{"compound": "HgIn2Se2Te2", "space_group": "C2, no. 5", "system": "Pb_In center (site 1 of 2), 1 in every 10 substituted", "method": "HSE12s", "remark": "doubtful", "calculated largest spacing between adjacent energy levels near the Fermi level [eV]": 0.467, "M_tot per cell [μB]": 1}